Calculated properties

| Formula | Symmetry | Theory | Volume [Å³ per atom] |
|---|---|---|---|
| Ti3N | R-3c, #167 | r²SCAN | 13.8 |